trigonal TiSi2C3 (P3m1) by PBEsol+DMFT => largest lasting magnetic moment of any d shell in the paramagnetic regime 0.029 Bohr magnetons, maximum instantaneous local moment of a d shell 1.463 Bohr magnetons
orthorhombic Ti3RuCN3 (Pmm2) by PBEsol+DMFT => largest lasting magnetic moment of any d shell in the paramagnetic regime 0.054 Bohr magnetons, maximum instantaneous local moment of a d shell 1.423 Bohr magnetons, quasiparticle mass renormalization 1.138
cubic NbPt3 (Pm-3m) by PBEsol+DMFT => largest lasting magnetic moment of any d shell in the paramagnetic regime 0.367 Bohr magnetons, maximum instantaneous local moment of a d shell 1.743 Bohr magnetons, quasiparticle mass renormalization 1.173
trigonal HfMoSe2Te2 (P3m1) by PBEsol+DMFT => largest lasting magnetic moment of any d shell in the paramagnetic regime 0.395 Bohr magnetons, maximum instantaneous local moment of a d shell 1.927 Bohr magnetons, quasiparticle mass renormalization 1.138